{"compound": "LaYNi4Ga2", "space_group": "P-6m2", "system": "+1.2% biaxial strain in the (0001) plane", "method": "hybrid DFT (HSE06)", "density of states within about 0.2 eV of the Fermi level [states/eV per atom]": 0.466, "energy relative to the unstrained cell [meV/atom]": 3.438, "mean in-plane stress, positive in tension [GPa]": 2.572}
{"compound": "Zr4NbN5", "space_group": "R-3m, #166", "method": "r²SCAN+rVV10", "density of states within about 0.2 eV of the Fermi level [states/eV per atom]": 0.326}
{"compound": "V2Re7", "space_group": "P-3m1, #164", "system": "-2.4% (0001) biaxial strain, out-of-plane dimension fixed", "method": "hybrid DFT (HSE06)", "density of states within about 0.2 eV of the Fermi level [states/eV per atom]": 0.577, "energy relative to the unstrained cell [meV/atom]": 43.93, "mean in-plane stress, positive in tension [GPa]": -22.03}
{"compound": "La4IrSeS2", "space_group": "P2/m", "system": "+2.4% uniaxial strain along [001]", "method": "DFT (r2SCAN)", "density of states within about 0.2 eV of the Fermi level [states/eV per atom]": 0.662, "energy relative to the unstrained cell [meV/atom]": 3.505, "uniaxial stress, positive in tension [GPa]": 1.831}
{"compound": "TaTiNb5Pd", "space_group": "Immm", "method": "hybrid DFT (HSE06)", "density of states within about 0.2 eV of the Fermi level [states/eV per atom]": 0.902}
{"compound": "ordered Cd0.5Hg0.5Se", "space_group": "P4/mmm, #123", "method": "hybrid DFT (HSE06)", "density of states within about 0.2 eV of the Fermi level [states/eV per atom]": 0.200, "mean Fermi velocity [10⁵ m/s]": 6.935}
{"compound": "Sc4PdPt2Ga", "space_group": "R-3m, #166", "system": "ε_[0001] = -1.5%, uniaxial", "method": "HISS", "density of states within about 0.2 eV of the Fermi level [states/eV per atom]": 0.453}
{"compound": "V7Ni", "space_group": "I4/mmm, #139", "method": "optB86b-vdW", "density of states within about 0.2 eV of the Fermi level [states/eV per atom]": 1.002}
{"compound": "Zr2Sn", "space_group": "I4/mmm, #139", "method": "DFT (r2SCAN)", "density of states within about 0.2 eV of the Fermi level [states/eV per atom]": 0.750, "energy relative to the I4/mcm structure [meV/atom]": -24.13}
{"compound": "Sc4BAs2", "space_group": "I4/mmm", "method": "SCAN+rVV10", "density of states within about 0.2 eV of the Fermi level [states/eV per atom]": 0.593}
{"compound": "Hf3B2N", "space_group": "P-3m1", "system": "-2.4% uniaxial strain along [0001]", "method": "DFT (r2SCAN)", "density of states within about 0.2 eV of the Fermi level [states/eV per atom]": 0.242, "energy relative to the unstrained cell [meV/atom]": 6.926, "uniaxial stress, positive in tension [GPa]": -6.972}
{"compound": "Lu3InC", "space_group": "Pm-3m, #221", "system": "-0.8% equibiaxial strain in (110)", "method": "DFT (r2SCAN)", "density of states within about 0.2 eV of the Fermi level [states/eV per atom]": 0.095, "energy relative to the unstrained cell [meV/atom]": 2.395, "mean in-plane stress, positive in tension [GPa]": -1.850}
{"compound": "ordered TiP0.25As0.25Sb0.5", "space_group": "P2/m, #10", "method": "r²SCAN-L", "density of states within about 0.2 eV of the Fermi level [states/eV per atom]": 0.689}
{"compound": "LaMg5Ga2", "space_group": "Immm, #71", "method": "DFT (r2SCAN)", "density of states within about 0.2 eV of the Fermi level [states/eV per atom]": 0.362}
{"compound": "WAg", "space_group": "Pm-3m, #221", "method": "PBEsol+SOC", "density of states within about 0.2 eV of the Fermi level [states/eV per atom]": 1.221, "mean Fermi velocity [10⁵ m/s]": 3.443}
{"compound": "ScNi2", "space_group": "Fd-3m", "system": "-2% uniaxial strain along [001]", "method": "hybrid DFT (HSE06)", "density of states within about 0.2 eV of the Fermi level [states/eV per atom]": 0.450}
{"compound": "Rh2Pt3Cu2", "space_group": "R3m, #160", "system": "under an applied pressure of 4 GPa", "method": "DFT (PBEsol)", "density of states within about 0.2 eV of the Fermi level [states/eV per atom]": 1.232}
{"compound": "Fe5Ni2", "space_group": "C2/m, #12", "method": "DFT (PBEsol)", "density of states within about 0.2 eV of the Fermi level [states/eV per atom]": 1.020, "spin polarisation near the Fermi level [%]": -34.39, "largest spin moment on one atom [μB]": 2.559}
{"compound": "Ti3NbCoAl5", "space_group": "P4mm, #99", "method": "DFT (PBEsol)", "density of states within about 0.2 eV of the Fermi level [states/eV per atom]": 0.731}
{"compound": "Mo3Fe2", "space_group": "P4/mmm, #123", "method": "BLYP", "density of states within about 0.2 eV of the Fermi level [states/eV per atom]": 1.001, "spin polarisation near the Fermi level [%]": 31.98, "largest spin moment on one atom [μB]": 1.765}
{"compound": "MgTcF6", "space_group": "R-3", "system": "at 20 GPa", "method": "MS0", "remark": "doubtful: the average over energy may be far from the value at the Fermi level itself, and can even change the other way", "density of states within about 0.2 eV of the Fermi level [states/eV per atom]": 1.240}
{"compound": "LaAu4Al3", "space_group": "P4/mmm, #123", "method": "DFT-LDA", "density of states within about 0.2 eV of the Fermi level [states/eV per atom]": 0.544}
{"compound": "Y2Cd3Si2", "space_group": "C2/m, #12", "method": "r²SCAN+rVV10", "density of states within about 0.2 eV of the Fermi level [states/eV per atom]": 0.426}
{"compound": "La4Pb2O", "space_group": "I4/mmm, #139", "system": "ε_[100] = -3.6%, uniaxial", "method": "hybrid DFT (HSE06)", "density of states within about 0.2 eV of the Fermi level [states/eV per atom]": 0.736}